Computed values

Compound & Symmetry & System & observed & Functional & Remark & Result \\
\hline
ZnBeGe₂N₄ & I4̄, #82 & at a temperature of 600 K & - & r²SCAN & - & median phonon MFP for thermal transport 62 nm; median velocity of the phonons responsible for heat conduction 4.1 km s⁻¹; median phonon lifetime (heat-carrying modes) 14 ps \\
tetragonal zirconium dihydride & - & - & formation enthalpy -169 kJ/mol (single crystal, 298 K) & r²SCAN & - & ΔE_f -0.63 eV/atom \\
LaY₁₅O₂₄ & C2, #5 & - & - & r²SCAN & signs depend on the cell's orientation & linear electrooptic coefficient r32 (ionic term) 0.16 pm/V; linear electrooptic coefficient r61 (ionic term) -0.09 pm/V; linear electrooptic coefficient r22 (ionic term) 0.14 pm/V; linear electrooptic coefficient r43 (ionic term) 0.07 pm/V; linear electrooptic coefficient r12 (ionic term) 0.01 pm/V; linear electrooptic coefficient r63 (ionic term) -0.05 pm/V \\
Ag₂S₃ & Fdd2, #43 & positive charge carriers (holes) & - & HSE06+SOC & - & thermopower at 900 K for a doping level of 1e+18 cm⁻³ 581 μV/K; thermopower at 900 K for a doping level of 1e+19 cm⁻³ 384 μV/K; thermopower at 900 K for a doping level of 1e+20 cm⁻³ 196 μV/K; thermopower at 900 K for a doping level of 1e+21 cm⁻³ 60 μV/K \\
Ni3Cu & P4/mmm & - & - & GGA-PBEsol & - & ħω_p for each spin channel 3.2 eV; N(E_F) per spin 0.61 per eV per atom; electron–phonon coupling constant λ for each spin channel 0.17; transport electron-phonon coupling constant for each spin channel 0.18 \\
ordered Rb₁.₅K₀.₅NaBi & P3m1, #156 & - & - & r²SCAN+rVV10 & - & average on-site harmonic force constant for rubidium 23 N/m; average on-site harmonic force constant for potassium 20 N/m; average on-site harmonic force constant for sodium 22 N/m; average on-site harmonic force constant for bismuth 40 N/m \\
T′-praseodymium cuprate & I4/mmm, #139 & at a temperature of 600 K & - & r²SCAN & - & lattice thermal conductivity along the a axis 4.5 W/mK; κ_L,b 4.5 W/mK; lattice thermal conductivity along [001] 2.1 W/mK \\
ZnGa2S4 & P-42m & holes & - & HSE06+SOC & - & (PF/τ)_max (300 K) 24 ×10¹⁰ W/(m K² s); (PF/τ)_max (600 K) 69 ×10¹⁰ W/(m K² s); (PF/τ)_max (900 K) 99 ×10¹⁰ W/(m K² s) \\
CsKSiSeS2 & C2/m & at 300 K & - & r²SCAN+rVV10 & - & frequency below which phonons contribute 50% of κ_L 29 cm^-1; frequency below which phonons contribute 90% of κ_L 68 cm^-1 \\
NbCoB₂ & Pnma, #62 & - & - & r²SCAN & - & average on-site harmonic force constant for niobium 258 N/m; average on-site harmonic force constant for cobalt 236 N/m; average on-site harmonic force constant for boron 227 N/m \\
LiSrC₃O₃N₃ & C2/c, #15 & - & - & r²SCAN & - & average phonon frequency of the Li atoms 413 cm^-1; average phonon frequency of the Sr atoms 122 cm^-1; average phonon frequency of the C atoms 989 cm^-1; average phonon frequency of the O atoms 510 cm^-1; average phonon frequency of the N atoms 716 cm^-1 \\
Ba₂ZnBi₂ & Ibam, #72 & at a temperature of 300 K & - & r²SCAN+rVV10 & - & κ_lat 1.3 W/mK; isotopically pure κ_ph 1.3 W/mK; lattice thermal conductivity of a polycrystal with 100 nm grains 0.99 W/mK; thermal diffusivity α (lattice only) 1.2 mm²/s; isochoric volumetric heat capacity 1.10 MJ/(m³ K); C_v-weighted anharmonic phonon linewidth as % of frequency 1.9 \\